| Crystal | Space group | System | Method | Remark | Result |
|---|---|---|---|---|---|
| chalcopyrite-type CuPN2 | - | - | an optimally tuned hybrid (PBE-based) | - | tuned amount of Fock exchange in the short range 27.7 %; quadratic spread of the Wannier function used to tune the functional 2.08 Å² |
| CsHf2As3 | P-3m1 | - | r2SCAN+rVV10 | - | crystal density 7.85 g/cm3; formation energy with respect to competing phases -12 meV atom⁻¹; cohesion energy 4.89 eV atom⁻¹; electronic DOS g(EF) 0.20 per eV per atom |
| PbPtTe | P213 | - | r2SCAN | - | crystal density 11.85 g/cm3; formation energy with respect to competing phases -15 meV atom⁻¹; cohesion energy 4.01 eV atom⁻¹; electronic DOS g(EF) 0.19 per eV per atom |
| ScSb4Te2 | R-3m | - | r2SCAN+D4 | - | enthalpy of formation -0.50 eV atom⁻¹ |
| V24Si24SbAs22Te (001) | Cm | - | RPBE | - | E_ads(H) from RPBE 0.02 eV; OH adsorption energy (RPBE) 0.35 eV; ΔE_H* − ΔE_OH* from RPBE -0.33 eV |
| Na2NbSbO6 | R3 | - | r2SCAN | - | enthalpy of formation -2.22 eV atom⁻¹ |
| CdNiGe2O6 | C2/c | (11-1) surface | r2SCAN | - | γ_surf 1.01 J m-2 |
| Ga3AlO6 | Ia-3 | - | r2SCAN | - | magnetic moment 0.00 Bohr magnetons per atom |
| Ti3O4 | Cmmm | - | r2SCAN | - | volume 10.2 Å^3/atom |
| Nb3WOs | R-3m | (10-14) surface | r2SCAN | - | γ_surf 3.11 J m-2 |
| CdBe3Se4 | I-42m | - | HSE06 | - | computed band gap 3.54 eV |
| MoGaGe | Fdd2 | slab: large | r2SCAN | +2.53 eV on another face | meta-GGA (r2SCAN) adsorption energy for *C 1.92 eV |
| Na2Ti9N12 | C2/m | - | PBEsol | - | volume 10.7 Å^3/atom |
| Cs19InAs4S16F8 | Amm2 | - | r2SCAN | - | crystal density 3.51 g/cm3; formation energy with respect to competing phases 96 meV atom⁻¹; cohesion energy 3.26 eV atom⁻¹ |
| germanium diselenide (GeSe2) | Fdd2 | - | r2SCAN+rVV10 | - | smallest principal effective mass of holes 5.14 mₑ; largest principal effective mass of holes 6.28 mₑ; depth of the highest opposite-spin valence state below the valence band maximum 0.00 eV; energy separation to the next band at the valence band maximum 0.20 eV |
| NiRh3 | I4/mmm | - | r2SCAN | - | incompressibility 257 GPa |